First-principles data

amorphous Si$_3$N$_4$ with 4.3×10¹⁴ cm⁻² NH$_2$ and 4.3×10¹⁴ cm⁻² NH, reaction N-H* + SiPh(OMe)3 → N-SiPh(OMe)2* + MeOH (SiPh(OMe)3 = trimethoxy(phenyl)silane), in-plane cell area 1.16 nm² by optB88-vdW//r²SCAN+rVV10 (remark: r2SCAN+rVV10 missed its lab check on barriers; its edge-sharing tetrahedra may be unusually reactive; one patch of a glass that a learned potential made; the adsorbed and transition states count from slightly different forms of the surface; the slab has a lower form) => activation energy from the adsorbed state 1.38 eV
amorphous SiO2 with 1.4 free OH per nm², ligand transfer O* + NbCl5 → O-NbCl4* + Cl*, which hands Cl to a top Si atom (originally bonded to 4 O), 1.45 nm² cell by ωB97M-V//r²SCAN+rVV10 (remark: not checked against measurements; a higher saddle may lie on the way; a lower path may exist; one patch of a glass that a learned potential made; the site is in a strained three-membered ring; the surface is metastable, as it has a lower form) => activation barrier relative to the adsorbed state 0.88 eV, energy of the transition state relative to the isolated reactants -0.15 eV, activation energy of the reverse reaction 1.68 eV, max_(i<j) (E$_j$ − E$_i$) along the reaction path 0.88 eV